First-principles data

ZnCuAgSiTe$_4$ (I$\bar{4}$) by r2SCAN+rVV10 => formation energy -0.18 eV/atom
kesterite ZnAg$_2$SiS$_4$ by r2SCAN+rVV10 => volume 20.5 Å³/atom
Sn$_2$Sc$_2$Ca$_2$O (I4/mmm) by r2SCAN+rVV10 => density 4.40 g/cm³, energy above competing phases -46 meV/atom, cohesive energy 4.82 eV/atom, states at Fermi level 0.10 per eV per atom
InNa$_3$O$_3$ (P$\bar{1}$) by strained cells' levels (r2SCAN, without spin-orbit coupling) => electrons' deformation potential 0.5 eV